First-principles data

According to PBEsol, SnY2ZnN4 (I-42m, No. 121) has a lowest optical-branch frequency at the BZ center (negative for an imaginary mode) of 136.0 cm-1.

At the SevenNet-l3i5 (machine-learned potential) level, CaPb4Te5 (R-3m, No. 166) shows a lowest optical-branch frequency at the BZ center (negative for an imaginary mode) of 27.57 cm-1.

According to SevenNet-0 (machine-learned potential), NbMo3CN3 (P3m1) has a lowest optical-branch frequency at the BZ center (negative for an imaginary mode) of 75.55 cm-1.

According to rVV10, C6HBr2N3O6 (C2, No. 5) (P = 1.5 GPa) has a lowest optical-branch frequency at the BZ center (negative for an imaginary mode) of 50.15 cm-1.

At the EAM (force field) level, Ni3Pt4Pd2Fe3 (P2/m, No. 10) shows a lowest optical-branch frequency at the BZ center (negative for an imaginary mode) of 51.23 cm-1.

According to optB88-vdW, NbRb3SeTe3 (R3m, No. 160) has a lowest optical-branch frequency at the BZ center (negative for an imaginary mode) of 39.39 cm-1.

At the SevenNet-l3i5 (machine-learned potential) level, SnNiCo2 (P4/mmm, No. 123) shows a lowest optical-branch frequency at the BZ center (negative for an imaginary mode) of 117.4 cm-1.

At the PBEsol level, Ba4SbO6 (R-3c) shows a lowest optical-branch frequency at the BZ center (negative for an imaginary mode) of -434.3 cm-1.

According to rVV10, ordered NbSe0.75S1.25 (P3m1, No. 156) has a lowest optical-branch frequency at the BZ center (negative for an imaginary mode) of 108.8 cm-1.

At the HISS+SOC level, NaNbSe2 (P-6m2) shows a lowest optical-branch frequency at the BZ center (negative for an imaginary mode) of 127.9 cm-1.

According to PBEsol, Ga2Ni4LuLa (P-6m2, No. 187) has a lowest optical-branch frequency at the BZ center (negative for an imaginary mode) of 59.38 cm-1.

At the SevenNet-0 (machine-learned potential) level, AgAuF6 (P312, No. 149) shows a lowest optical-branch frequency at the BZ center (negative for an imaginary mode) of 73.73 cm-1.

At the r²SCAN level, Sn3Ga2Cd2 (P-1, No. 2) shows a lowest optical-branch frequency at the BZ center (negative for an imaginary mode) of 34.19 cm-1.

According to PBEsol, BaCaSbBr (R-3m) has a lowest optical-branch frequency at the BZ center (negative for an imaginary mode) of 42.62 cm-1, a mean electronic dielectric constant ε∞ of 5.895, a long-wavelength index of refraction (isotropic average) of 2.428 and a double refraction (ne − no) of -0.135.

At the MACE-MPA-0 (machine-learned potential) level, Pt2Rh3Co3 (Pmm2, No. 25) shows a lowest optical-branch frequency at the BZ center (negative for an imaginary mode) of 92.09 cm-1.

According to PBEsol, Au2Ni5Sb (I4/mmm, No. 139) has a lowest optical-branch frequency at the BZ center (negative for an imaginary mode) of 89.48 cm-1.

At the r2SCAN+D3(BJ) level, C6H9FO4 (P212121, No. 19) (P = 4 GPa) shows a lowest optical-branch frequency at the BZ center (negative for an imaginary mode) of 54.11 cm-1.

At the HSE06 level, Al5PdY (P4/mmm, No. 123) shows a lowest optical-branch frequency at the BZ center (negative for an imaginary mode) of 134.9 cm-1.

At the PBEsol level, La2Pd4P3 (I-4m2) shows a lowest optical-branch frequency at the BZ center (negative for an imaginary mode) of 66.58 cm-1.

At the PBEsol level, CoPtRh3Al3 (P4mm) shows a lowest optical-branch frequency at the BZ center (negative for an imaginary mode) of 82.09 cm-1.

According to SevenNet-0 (machine-learned potential), Co3MnLa2P4 (P-4m2, No. 115) has a lowest optical-branch frequency at the BZ center (negative for an imaginary mode) of 63.64 cm-1.

At the PET-OMat-S (machine-learned potential) level, Mg6S3SeTe2 (Cm) shows a lowest optical-branch frequency at the BZ center (negative for an imaginary mode) of 38.83 cm-1.

According to vdW-DF2, Ti2PSn (P63/mmc, No. 194) has a lowest optical-branch frequency at the BZ center (negative for an imaginary mode) of 68.14 cm-1.

At the LDA level, H2Hg2O3 (P-3m1, No. 164) shows a lowest optical-branch frequency at the BZ center (negative for an imaginary mode) of -179.4 cm-1.